Compound, Symmetry, Method, Density of states N(E) averaged over approximately E_F ± 0.4 eV [states/eV per atom]
tetragonal Rh-Ni-Al compound Rh2NiAl3, "P4/mmm, No. 123", optB88-vdW, 0.400